First-principles data

Within HSE06-D3(BJ)//r2SCAN+rVV10, the reaction O-VCl3* + H2O + H2O → O-VCl2(OH)* + HCl + H2O (co-reactant's ligand exchange; following O-H* + VCl4 → O-VCl3* + HCl; the grafted V is bonded to one O and one OH of the surface) on α-cristobalite SiO2(101) terminated by 4.9 non-geminal single silanol groups per nm² (1.63 nm² cell) (remark: not checked against measurements) is found to have a co-adsorption energy of both molecules before reaction (negative if bound) of -1.58 eV, a reaction energy (from the separated reactants to the separated products) of 0.06 eV, a reaction energy (from the separated reactants to the adsorbed products, before desorption) of -0.67 eV and a desorption energy of both gaseous products of 0.74 eV.